Computed values

According to PBEsol on r²SCAN+rVV10 geometries, perovskite CaTiO3 with 4 La for Ca and 4 Ga for Ti in 8 formula units (one quasi-random cell, stress-free, space group P1, pseudocubic axes a ≤ b ≤ c) (remark: this method missed its lab check) has a high-frequency dielectric constant along a of 5.44, an ε^∞_bb of 5.42 and an ε∞ along c of 5.41.